formula; space group; case; theory; remark; net p spin on the atom (in its PAW sphere) [electrons]
monoclinic HfO2; P21/c; complex formed by a strontium substitutional on hafnium and a tin substitutional on hafnium, charge -1, spin 1/2, about C1 symmetry, nucleus: O with 3 Hf at 2.05 to 2.12 Å, 2.71 Å from the atom with the most spin; HSE06; this charge is never the stable one; 0.018